Computed values

## Si5O8Br4 in I-4
r2SCAN results
heat of formation: -2.35 eV atom⁻¹

## Li5OCl3 in Cmcm, spin-paired calculation
r2SCAN results
heat of formation: -2.00 eV atom⁻¹

## Li2CuGe in F-43m
r2SCAN results
heat of formation: -0.33 eV atom⁻¹

## Ti3ZnC in Pm-3m
r2SCAN results
heat of formation: -0.56 eV atom⁻¹

## NaCuPt2O6 in Cmmm
r2SCAN results
heat of formation: -0.86 eV atom⁻¹

## ScP3O9 (scandium metaphosphate) in R32
r2SCAN results
heat of formation: -2.67 eV atom⁻¹

## Ag2PbO2 (silver plumbite) in C2/c
r2SCAN+rVV10 results
heat of formation: -0.65 eV atom⁻¹

## CsPrPt2 in R-3m
r2SCAN results
heat of formation: -0.52 eV atom⁻¹

## BaCdSn2Se6 in P1
r2SCAN+rVV10 results
heat of formation: -0.87 eV atom⁻¹

## Ni3Mn2TiO8 in Cm
r2SCAN+U results
heat of formation: -1.89 eV atom⁻¹

## Np2Co2In in P4/mbm
r2SCAN results
heat of formation: -0.12 eV atom⁻¹

## Pu3Rh9Pb2B4 in P6/mmm
PBE results
heat of formation: -0.49 eV atom⁻¹

## CdAs2O6 (cadmium metaarsenate) in P-31m
r2SCAN+rVV10 results
heat of formation: -1.47 eV atom⁻¹

## La3Pt2Sn3 in Cmcm
r2SCAN results
heat of formation: -1.01 eV atom⁻¹

## FeRuIrGa in F-43m
r2SCAN results
heat of formation: -0.34 eV atom⁻¹

## antiperovskite Nd3PbN
PBE results
heat of formation: -0.85 eV atom⁻¹

## TiBeC in P4/nmm
r2SCAN results
heat of formation: -0.44 eV atom⁻¹

## Ag3PO4 (silver phosphate) in P6_3mc
r2SCAN results
heat of formation: -1.22 eV atom⁻¹
measured: Ag3PO4 (P-43n): formation enthalpy -1005 kJ/mol, or -1.302 eV/atom (298 K)

## lakargiite (calcium zirconate)
PBE results
heat of formation: -3.29 eV atom⁻¹
measured: formation enthalpy -1766.9 kJ/mol (perovskite, 298.15 K)

## H3SBr in R3m
rev-vdW-DF2 results
heat of formation: -0.21 eV atom⁻¹

## YHg in Pm-3m, no spin
r2SCAN results
heat of formation: -0.59 eV atom⁻¹

## LiBaPb2MgF9 in I4mm
HSE06 results
heat of formation: -3.08 eV atom⁻¹

## KIn3S4 in I422
r2SCAN+rVV10 results
heat of formation: -0.86 eV atom⁻¹

## TiTa2B6 in P6/mmm
PBE results
heat of formation: -0.81 eV atom⁻¹